DFT results

Q: What does PBE give for a (100)-oriented ordered PdGe0.5Si0.5 surface (Pmn2_1, orthorhombic) (film 6.9 angstroms in thickness)?
A: The E_vac − EF is 4.5 eV.